DFT results

## MoWGe2Si2(110) in P4/mmm, thickness t = 9.2 Å
HSE results
N(E) within ~0.2 eV of E_F: 0.400 states/eV per atom

## calcium zinc germanide (Ca5Zn4Ge) in P4/mmm, (110) face, thickness t = 10.1 Å
BEEF-vdW results
N(E) within ~0.2 eV of E_F: 0.775 states/eV per atom

## intermetallic Mg2FeGa3(10-10) in P6_3/mmc, thickness t = 13.5 Å
HSE03 results
N(E) within ~0.2 eV of E_F: 0.239 states/eV per atom
maximum site-projected spin moment: 2.871 μ_B

## intermetallic ZrPd2Ag(110) in P4/mmm, thickness t = 9.7 Å
r²SCAN results
N(E) within ~0.2 eV of E_F: 0.396 states/eV per atom